First-principles data

compound & space group & case & method & remark & result \\
\hline
gallium phosphide & F4̄3m & Zn on Ga's site at the P core of the Lomer edge dislocation, Burgers vector 1/2⟨110⟩, line along ⟨110⟩, glide plane (001), core structure: 5/7 ring, one defect per 15.4 Å of line & dielectric-dependent r²SCAN hybrid on r²SCAN geometries & the same calculation in r2SCAN missed its lab check in Si; includes the potential of a charged line, which depends on the cell; the crystal between the cell's cores is strongly sheared & binding energy to the dislocation (positive if they attract, charge -1) 0.82 eV \\
clean bixbyite Y₂O₃(111) & - & ligand transfer O* + Hacnac → O-H* + acnac* (acnac = 4-iminopent-2-en-2-olate), which hands acnac to a top Y atom (originally bonded to 5 O), in-plane supercell area: 1.94 nm2 & RPBE//r²SCAN+rVV10 & not checked against measurements; the ligand ends on another atom & reaction energy (from the separated reactants to the product) -1.23 eV \\
clean wurtzite ZnO(101̄0) surface & - & etch step CH2F2(g) → CH2F (on 1 O and 1 Zn) + F (on 1 Zn), with the surface's Zn-O formed, and Zn-O parted (CH2F2 breaking its C-F bond), lateral cell size: 1.34 nm² & r²SCAN+rVV10 & charges from the smooth valence density & total Bader charge of the atoms that came from the gas (at the transition state) -0.11 e; total Bader charge of the atoms that came from the gas (with the products adsorbed) -0.19 e \\
the gas-phase ligand exchange Ta(C2H5)F4 + Zn(C2H5)2 → Ta(C2H5)2F3 + Zn(C2H5)F & - & - & r²SCAN-D4//ωB97X-D3(BJ) & not checked against measurements & reaction enthalpy at 298 K 61.4 kJ/mol \\
α-cristobalite SiO₂(101) slab with 4.9 single Si–OH groups per square nanometer of surface & - & reaction O-H* + SiH2Me2 → O-SiHMe2* + H2 (first ligand exchange), computational cell spanning 1.63 nm^2 & HSE06-D3(BJ)//r²SCAN+rVV10 with a ωB97M-V cluster correction & not checked against measurements & adsorption energy before reaction (negative if bound) -0.42 eV; reaction energy (from the separated reactants to the separated products) -1.29 eV; reaction energy (from the separated reactants to the adsorbed products, before desorption) -1.34 eV; desorption energy of the gaseous product 0.06 eV \\
carbon-doped AlSb (F-43m) with a dopant concentration of 5.4×10²⁰ atoms/cm³ (3.12% of the antimony replaced) & - & periodic dopant array, charge state q = 0, cell fixed to the undoped r2SCAN+rVV10 lattice, no SOC & r²SCAN & the same calculation in HSE06 missed its lab check & optical effective mass of the holes 0.427 m_e; unscreened plasma energy 1.31 eV \\
hydrogen-passivated silicon (110) surface outside the reaction site & - & reaction Cl* + H* → HCl(g) (recombinative desorption) at two top atoms that face each other across a trough (Si-Cl and Ge-H), 1.25 nm² simulation cell & r²SCAN+rVV10 & not checked against measurements & reaction energy (to the separated products) 2.84 eV; reaction energy (to the adsorbed products, before desorption) 2.62 eV; desorption energy of the gaseous product 0.22 eV \\
a 3-atom Mg cluster on bare InP(110) & - & lowest form found, unreacted with the surface & r²SCAN+rVV10 & this method missed its lab check; may include a change of the surface itself; the intact adatom is only metastable; the flat form isn't level & binding energy per atom against isolated adatoms (positive if bound) -0.01 eV; energy to detach one atom as an isolated adatom 0.45 eV \\
prereaction complex for the ligand exchange WOF₄(g) + Al(CH₃)₂Cl(g) → WOClF₃(g) + Al(CH₃)₂F(g) & - & S = 0 & r²SCAN-D4//ωB97X-D3(BJ) (ωB97X-V for some structures) & not checked against measurements & enthalpy at 298 K relative to the separated reactants -80.9 kJ/mol \\
clean β-Ga₂O₃(010) surface & - & Cl atom (bonded to Hf, and to 2 Ga of the surface) of intact adsorbed HfCl4, coverage 0.73 × 10¹⁴ cm⁻² & PBEsol ΔSCF on r²SCAN+rVV10 geometries & not checked against measurements; the surface is metastable, as it has a lower form; at best metastable, as a reacted form is lower; a bond of the surface opens & core-level Cl 2p3/2 binding-energy shift (relative to Cl bonded to Hf in gaseous HfCl4) -0.45 eV \\
Ce-doped rocksalt Zn₀.₆₇Mg₀.₃₃O with Ce on 4.17% of cation sites and charge-compensating cation vacancies on 4.17% & - & σ = 0, single SQS configuration, Zn₂₈Mg₁₆Ce₂O₄₈ & HSE06 on r²SCAN+rVV10 geometries & not checked against measurements & highest filled level relative to the wurtzite phase's (aligned at the anions) 0.32 eV; lowest empty level relative to the wurtzite phase's (aligned at the anions) 0.35 eV \\
Rh-doped stepped Mo(321) (one dopant atom on the Mo site 2.3 Å below the surface) & - & - & RPBE on rescaled rev-vdW-DF2 geometries & the same calculation in rev-vdW-DF2 missed its lab check on pure metals & substitution energy (Rh taken from solid Rh, Mo returned to solid Mo) 0.82 eV; segregation energy (from the like site 4.0 Å deep, negative if this site is favored) 0.36 eV \\
(110) surface of ZnF₂ & - & ligand transfer F* + HCOOH → HCOO* + HF, which hands HCOO to a top Zn atom (originally bonded to 5 F), in-plane supercell area: 1.65 nm2 & transition-state theory on rev-vdW-DF2//r²SCAN+rVV10 & r2SCAN+rVV10 missed its lab check on barriers; the products lie above the transition state & log10 of the rate constant of crossing the barrier in s⁻¹ (from the adsorbed state, 150 °C) 2.5; log10 of the rate constant of crossing the barrier in s⁻¹ (from the adsorbed state, 250 °C) 4.3; log10 of the rate constant of crossing the barrier in s⁻¹ (from the adsorbed state, 350 °C) 5.5 \\
gas-phase dissociation Y(NH2)(NMe2)2⁻ → Y(NMe2)2⁻ + NH2 & - & - & ωB97M-V//ωB97X-D3(BJ) & not checked against measurements & dissociation energy at 0 K 3.70 eV \\
bare ruthenium (0001) substrate & - & band of the antisymmetric C-H stretch of CH3 bonded to three Ru (4 modes per cell) at the reacting site before the step AlMe2* → AlMe* + Me* (earlier: AlMe3 monomer dissociates at its bond to Me), slab model with a cell area of 1.0 nm² & r²SCAN+rVV10 & such values missed their lab check in r2SCAN+rVV10; one Me had left the Al atom beforehand, which the equation doesn't show; other bonds also changed, which the equation doesn't show & harmonic wavenumber of the band's lowest mode 2814 cm-1; harmonic wavenumber of the band's highest mode 2860 cm-1 \\
trisilylamine adsorbed on bare bixbyite In2O3(111) & - & coverage 0.56 per nm², reacted: split into Si3NH7 (on In and O), H (on O) and H (on In), 2 Si-H bonds opened & r²SCAN+rVV10 & not checked against measurements; electrons probably enter the slab's conduction band, so it's sensitive to the cell and method; other products may be lower & reactive adsorption energy from the gas (negative if exothermic) -3.06 eV \\